Simulation summary

## InAl2P3 in Cmc21, (100) surface, 6.0 Å film
PBE+D3(BJ) results
remark: doubtful: it includes the strain energy of another functional's geometry
γ_surf: 1.0 J m-2

## Al2CoCu in P4/mmm, (110) surface, 6.0 Å film
r2SCAN meta-GGA results
remark: doubtful: it includes the strain energy of another functional's geometry
γ_surf: 1.8 J m-2